Computed values

| Formula | Symmetry | Case | Theory | Remark | Result |
|---|---|---|---|---|---|
| Mg3Zn5S5Se3 | Pm | Li substituting for Zn (site 4 of 5), 1 in 10 | r²SCAN+D3(BJ) | doubtful: it includes the strain energy of another functional's geometry | substitution energy 0.48 eV |
| SnAs | - | (110) film, approximately 12 Å thick, with Si on the outermost Sn sites | GGA-PBEsol | - | ⟨dNN⟩ 2.657 Å; thickness d from the bottommost to the topmost atom 9.988 Å; nearest-neighbour distance from a substitution site to the rest of the slab 2.505 Å |
| Co8Al | I4/mmm | (101) surface, 9.4 Å film | GGA-PBEsol | - | electronic DOS in a window of about ±0.2 eV centered on the Fermi energy 1.033 states/eV per atom; degree of spin polarisation around EF -57.88 %; largest local spin magnetic moment μ_spin 1.772 Bohr magnetons |
| monoclinic Fe3Pt2Ni(100) | C2/m, #12 | 6.4 Å thin film | LDA+SOC | - | net magnetic moment μ 1.62 Bohr magnetons per atom |